{"compound": "BaPo (barium polonide)", "space_group": "No. 225", "system": "(110)-oriented surface, thickness t = 12.5 Å", "method": "r2SCAN", "surface energy γ [J m⁻²]": 0.53}
{"compound": "CoNi2InSb", "space_group": "P-6m2", "system": "(11-20) surface, 8.2 Å film", "method": "r2SCAN+rVV10", "magnetic moment per atom [μB per atom]": 0.32}
{"compound": "Pd7InSb2", "space_group": "I4/mmm", "system": "neutral Sb vacancy, 30-atom cell, from the pure elements", "method": "PBEsol", "formation energy [eV]": 3.33}
{"compound": "NaLi2Rh3S6", "space_group": "R-3", "method": "PET-OMat-S (machine-learned potential)", "arithmetic mean of the Voigt and Reuss shear moduli [GPa]": 33.12, "Hill-averaged Young's modulus [GPa]": 85.44, "ω_max(Γ) of the simulation cell [1/cm]": 345.7, "excess enthalpy over a mechanical mixture of P-3m1 LiRhS2 and P-3m1 NaRhS2 [meV atom⁻¹]": 16.50, "VRH Poisson's ratio": 0.290, "longitudinal sound velocity v_l (polycrystalline) [km s⁻¹]": 5.024}
{"compound": "silver copper tantalum telluride (Ag2CuTaTe4)", "space_group": "No. 111", "method": "vdW-DF-cx", "arithmetic mean of the Voigt and Reuss shear moduli [GPa]": 12.05, "Hill-averaged Young's modulus [GPa]": 31.87, "c11 [GPa]": 53.93, "c12 [GPa]": 18.33, "c13 [GPa]": 18.48, "c33 [GPa]": 50.48}
{"compound": "Hg4Zn3Te7", "space_group": "Cm", "system": "In substituting for Hg (site 4 of 4), 1 in 12", "method": "HSE06", "remark": "doubtful", "energy of substitution [eV]": 0.49}
{"compound": "Rh2Al2Ge", "space_group": "P-3m1", "method": "MS0", "density of states N(E) averaged over approximately E_F ± 0.4 eV [states/eV per atom]": 0.406}
{"compound": "platinum gallium sulfide (PtGaS)", "space_group": "No. 4", "system": "(100)-oriented surface, thickness t = 11.0 Å", "method": "HSE06", "theoretical E_g^dir [eV]": 0.805}
{"compound": "corundum-type indium oxide(11-20) surface", "system": "thickness t = 5.5 Å", "method": "r2SCAN+rVV10", "valence band maximum below the vacuum level [eV]": 6.75, "observed": "In2O3 (Ia-3): ionisation energy 8.15 eV"}
{"compound": "InGaTe2", "system": "neutral Ga vacancy in a sheet, 36-atom cell", "method": "PBEsol", "work function φ [eV]": 5.30}
{"compound": "Y2CBrCl", "space_group": "P1", "method": "PET-MAD-S 1.6+D3(BJ) (machine-learned potential)", "volume per atom [Å3/atom]": 22.9}
{"compound": "Ag-Cu-Sn compound AgCuSn", "space_group": "No. 216", "system": "(110)-oriented surface, thickness t = 6.4 Å", "method": "PBEsol", "surface energy γ [J m⁻²]": 0.94}
{"compound": "In3GaPAs3", "space_group": "Cm", "system": "(010) surface, 4.2 Å film", "method": "HSE06", "theoretical E_g^dir [eV]": 2.429}
{"compound": "calcium titanium palladium antimonide (Ca2TiPd3Sb4)", "space_group": "No. 21", "method": "r2SCAN", "density of states N(E) averaged over approximately E_F ± 0.4 eV [states/eV per atom]": 0.380, "near-E_F spin polarization [%]": 23.75, "maximum spin magnetic moment on a single atom [μ_B]": 0.530}
{"compound": "Ni3ZrGe2Si2", "space_group": "No. 6", "system": "neutral Ni-on-Zr antisite (Ni_Zr), 32 atoms per supercell", "method": "HSE06", "density of states N(E) averaged over approximately E_F ± 0.4 eV [states/eV per atom]": 0.354}
{"compound": "H6NC2OCl", "space_group": "No. 11", "system": "substitutional P impurity at the C site (P_C) (next to 3 H), substituted fraction x = 1/8", "method": "HSE06+D3", "a-axis lattice constant [Å]": 5.855, "lattice constant b [Å]": 6.357, "c lattice constant [Å]": 6.339, "average distance from the dopant site to its 3 nearest neighbors [Å]": 1.413, "relative change in volume per atom [%]": 4.130}
{"compound": "Mn-Ni compound MnNi5", "space_group": "No. 189", "system": "(10-10)-oriented surface, thickness t = 14.8 Å", "method": "r2SCAN", "magnetic moment per atom [μB per atom]": 1.22}
{"compound": "AuInSn", "space_group": "F-43m", "method": "r2SCAN+SOC", "remark": "doubtful: it includes the strain energy of another functional's geometry", "enthalpy of formation [eV atom⁻¹]": -0.20}
{"compound": "ScCu3Ga2", "space_group": "P63/mmc", "system": "(10-10) surface, 3.6 Å film", "method": "PBEsol", "remark": "doubtful", "density of states N(E) averaged over approximately E_F ± 0.2 eV [states/eV per atom]": 0.726}
{"compound": "lanthanum palladium germanide (La2PdGe2)", "space_group": "No. 12", "system": "(010)-oriented surface, thickness t = 8.8 Å", "method": "vdW-DF3-opt1", "density of states N(E) averaged over approximately E_F ± 0.2 eV [states/eV per atom]": 0.665}
{"compound": "IrNi5", "space_group": "P-62m", "system": "(10-10) surface, 15.0 Å film", "method": "r2SCAN", "work function φ [eV]": 4.45}
{"compound": "iron chromium selenide (FeCr2Se4)", "space_group": "No. 12", "system": "(010)-oriented surface, thickness t = 3.6 Å", "method": "r2SCAN", "mean nearest-neighbour distance [Å]": 2.439, "distance between the top and bottom atomic planes of the slab [Å]": 2.595, "closest atom–atom distance [Å]": 2.433}
{"compound": "Rb2Na2MgCd3Bi4", "space_group": "Fmm2", "method": "HSE06", "remark": "doubtful: the gap is so narrow that the bands may be crossed or inverted", "theoretical VBM–CBM gap [eV]": 0.13}
{"compound": "Fe-Al compound Fe3Al2", "space_group": "No. 43", "system": "(100)-oriented surface, thickness t = 6.4 Å", "method": "MEAM (force field)", "remark": "doubtful: the cells may differ in a second way, such as a distortion that only some of them made, so their differences needn't come from the stated change", "surface energy γ [J m⁻²]": 1.59}